First-principles data

crystal	space group	theory	mean distance between the magnesium site and the 8 closest atoms [Å]
LaMgHfAs3	P21/m, No. 11	PBEsol	2.844